Computed values

compound	symmetry	system	theory	remark	N↑ − N↓ in the atom's Voronoi cell [electrons]	PAW-sphere p spin population of the atom [electrons]	d-projected spin magnetization within the atom's PAW sphere [electrons]
monoclinic hafnium(IV) oxide	P21/c, monoclinic	Ru in an interstitial position, charge +2, spin 1, about Ci symmetry, nucleus: Hf with 7 O at 2.02 to 2.29 Å, 4.73 Å from the atom with the most spin, mean of 2 alike	HSE06 hybrid DFT	the ground state is unsure	0.005	0.001	0.005